First-principles data

Q: What does LAK on r2SCAN geometries give for the 24 Ga atoms in amorphous InGaZnO4 (cooled at 3 K/ps) (defect-free, quenched sample 7) (remark: such values missed their lab check; a learned potential made the glass)?
A: The mean absolute ⁷¹Ga quadrupolar coupling constant C_Q over all sites is 16.0 MHz, the ⁷¹Ga QCC C_Q (mean magnitude over the 17 atoms with oxygen coordination number 4) is 16.1 MHz and the ⁷¹Ga QCC C_Q (mean magnitude over the 7 atoms with oxygen coordination number 5) is 15.5 MHz.